First-principles data

| Crystal | System | Theory | Remark | Arrhenius E_a of the reaction from the adsorbed state at 250 °C [eV] | log₁₀ of the Arrhenius prefactor for the surface reaction starting from the adsorbed state, in s⁻¹, at 250 °C | log10 k_fwd (k_fwd in s⁻¹, adsorbed reactant) at 250 °C | log10 of the back-reaction rate constant in s⁻¹ at 250 °C | log10 of the reactive sticking coefficient at 250 °C |
|---|---|---|---|---|---|---|---|---|
| SiOCH, modeled as methylated amorphous SiO2 with 2.8 Si-CH3 and 1.4 OH per nm² | reaction O-H* + Ru(EtCp)(NC4H4) → O-Ru(EtCp)* + pyrrole (Ru(EtCp)(NC4H4) = (ethylcyclopentadienyl)(pyrrolyl)ruthenium) at a full inhibitor layer of (dimethylamino)trimethylsilane (bound by SiMe3(NMe2) + H* → SiC3H9* + C2H7N; 0.7 per nm²), surface cell area 1.45 nm², p = 10 Pa | transition-state theory on r²SCAN+rVV10 | not checked against measurements; from a constrained structure, not a true saddle; one patch of a glass that a learned potential made; the slab may have a lower form; the true top may be higher; with estimated vibrations | 1.10 | 11.8 | 1.2 | 12.6 | -15.2 |